DFT results

crystal, space group, system, theory, remark, ⁹¹Zr quadrupole coupling constant CQ [MHz], atomic spin population (Voronoi partitioning) [electrons]
monoclinic ZrO2, P21/c, "Ga on Zr's site next to interstitial F, charge -1, spin 1/2, about C1 symmetry, nucleus: Zr with 7 O at 2.09 to 2.29 Å and 1 F at 2.15 Å, 2.22 Å from the atom with the most spin", DD-PBE0 on HSE06 geometries, this charge is never the stable one, -27.2, -0.014
ordered Hf0.5Zr0.5O2, Pc, "N-Sc pair (N_O–Sc_Hf), polar orthorhombic phase, Hf and Zr in alternate (001) planes, charge +1, spin 1/2, on the O site with 2 Hf and 1 Zr at a mean 2.11 Å, about C1 symmetry, nucleus: Zr with 7 O at 2.04 to 2.44 Å, 3.25 Å from the atom with the most spin", PBEsol on HSE06 geometries, -, -57.3, 0.011